formula; system; method; remark; Ru–C distance of the forming or breaking bond in the activated complex [Å]; Ru–Cu distance of the forming or breaking bond in the activated complex [Å]; C–Cu distance of the forming or breaking bond in the activated complex [Å]
clean copper (111) surface; "reaction Ru(tmm)(CO)3 → Ru(tmm)(CO)2* + CO* (Ru(tmm)(CO)3 = tricarbonyl(trimethylenemethane)ruthenium) at a full inhibitor layer of 1-hexene (bound by BuCHCH2 → C6H11* + ½ H2; 2.7 per nm²), 1.48 nm² surface unit cell"; r2SCAN+rVV10; the inhibitors move aside, over an unknown barrier; 2.55; 2.72; 1.86